Simulation summary

Ba2Sr2LiZn (No. 38); PET-OMat-S (machine-learned potential) (remark: without LO-TO splitting); highest Γ-point phonon frequency: 275 cm-1
Sc4Ru3Pd (No. 65); r2SCAN meta-GGA (remark: doubtful); energy relative to the P4/mmm ordering: -11.37 meV per atom